Relaxed structures from a DFT study of Co(tmeda)Cl2 adsorbed on Si-terminated CoSi2(111) precovered with 6.1 I per nm²

They can include metastable forms and reference structures, such as a clean host or a free molecule. Learned potentials proposed many of the starting structures, and made any amorphous part.

A slab (Co48I9Si96), relaxed in rev-vdW-DF2 with the first 72 atoms held:
153
Lattice="13.1029 0 0 -6.5515 11.3475 0 0 0 32.5" pbc="T T F"
Si 4.368 0 6
Si 10.919 0 6
Si 1.092 1.891 6
Si 7.643 1.891 6
Si -2.184 3.782 6
Si 4.368 3.782 6
Si 1.092 5.674 6
Si 7.643 5.674 6
Si -2.184 7.565 6
Si 4.368 7.565 6
Si -5.46 9.456 6
Si 1.092 9.456 6
Co 2.184 0 6.772
Co 8.735 0 6.772
Co -1.092 1.891 6.772
Co 5.46 1.891 6.772
Co 2.184 3.782 6.772
Co 8.735 3.782 6.772
Co -1.092 5.674 6.772
Co 5.46 5.674 6.772
Co -4.368 7.565 6.772
Co 2.184 7.565 6.772
Co -1.092 9.456 6.772
Co 5.46 9.456 6.772
Si 0 0 7.544
Si 6.552 0 7.544
Si 3.276 1.891 7.544
Si 9.827 1.891 7.544
Si 0 3.782 7.544
Si 6.552 3.782 7.544
Si -3.276 5.674 7.544
Si 3.276 5.674 7.544
Si 0 7.565 7.544
Si 6.552 7.565 7.544
Si -3.276 9.456 7.544
Si 3.276 9.456 7.544
Si 2.184 0 9.088
Si 8.735 0 9.088
Si -1.092 1.891 9.088
Si 5.46 1.891 9.088
Si 2.184 3.782 9.088
Si 8.735 3.782 9.088
Si -1.092 5.674 9.088
Si 5.46 5.674 9.088
Si -4.368 7.565 9.088
Si 2.184 7.565 9.088
Si -1.092 9.456 9.088
Si 5.46 9.456 9.088
Co 0 0 9.86
Co 6.552 0 9.86
Co 3.276 1.891 9.86
Co 9.827 1.891 9.86
Co 0 3.782 9.86
Co 6.552 3.782 9.86
Co -3.276 5.674 9.86
Co 3.276 5.674 9.86
Co 0 7.565 9.86
Co 6.552 7.565 9.86
Co -3.276 9.456 9.86
Co 3.276 9.456 9.86
Si 4.368 0 10.633
Si 10.919 0 10.633
Si 1.092 1.891 10.633
Si 7.643 1.891 10.633
Si -2.184 3.782 10.633
Si 4.368 3.782 10.633
Si 1.092 5.674 10.633
Si 7.643 5.674 10.633
Si -2.184 7.565 10.633
Si 4.368 7.565 10.633
Si -5.46 9.456 10.633
Si 1.092 9.456 10.633
Si 3.199 1.892 12.165
Si 9.748 1.878 12.166
Si 0.047 3.78 12.178
Si 6.614 3.779 12.189
Si 3.199 5.664 12.165
Si 9.751 5.676 12.164
Si 0.061 7.562 12.188
Si 6.602 7.566 12.18
Si -3.356 9.445 12.166
Si 3.196 9.458 12.165
Si -6.492 11.344 12.188
Si 0.052 11.344 12.181
Co 4.346 3.779 12.875
Co 10.867 3.779 12.854
Co -2.208 7.562 12.877
Co 4.318 7.563 12.855
Co -2.231 11.344 12.855
Co 4.342 11.343 12.879
Co 1.104 1.898 13.208
Co 7.659 1.877 13.217
Co 1.106 5.659 13.207
Co 7.658 5.684 13.204
Co -5.445 9.446 13.221
Co 1.107 9.461 13.22
Si 5.405 1.88 13.484
Si 11.95 1.899 13.482
Si -1.15 5.662 13.486
Si 5.402 5.683 13.482
Si 5.403 9.447 13.486
Si -1.149 9.463 13.481
Si 2.27 0 13.836
Si 8.815 3.782 13.835
Si 2.268 7.56 13.837
Si 2.299 3.779 13.85
Si -4.252 7.566 13.858
Si 2.301 11.343 13.865
Si -1.94 3.767 15.105
Si 4.694 3.777 15.142
Si -1.856 7.556 15.146
Si 4.619 7.571 15.106
Si -1.927 11.33 15.106
Si 4.698 11.342 15.152
Si 1.556 1.882 15.476
Si 8.127 1.884 15.488
Si 1.552 5.664 15.476
Si 8.108 5.674 15.474
Si 1.579 9.444 15.491
Si -4.976 9.46 15.492
Co -0.674 1.913 15.671
Co 5.883 1.859 15.676
Co -0.682 5.632 15.681
Co 5.872 5.7 15.675
Co 5.889 9.431 15.674
Co -0.66 9.467 15.666
Co 2.601 0.016 16.239
Co 9.137 3.795 16.236
Co 2.594 7.537 16.238
Co 2.672 3.773 16.321
Co -3.873 7.565 16.328
Co 2.685 11.338 16.337
Si 6.81 7.562 16.541
Si 0.261 11.336 16.53
Si 3.884 1.886 16.618
Si 0.255 3.772 16.554
Si -2.681 5.666 16.624
Si 3.875 5.667 16.619
Si 0.266 0.002 16.67
Si 10.441 1.892 16.672
Si 6.811 3.783 16.662
Si 0.262 7.551 16.666
Si 3.899 9.443 16.675
Si -2.648 9.454 16.669
I 10.05 3.554 18.765
I 1.615 3.771 18.769
I 8.146 7.499 18.761
I 3.505 7.782 18.766
I -3.036 11.089 18.767
I 1.57 11.339 18.757
I 12.682 0.001 19.135
I 6.089 3.777 19.123
I -0.441 7.506 19.128
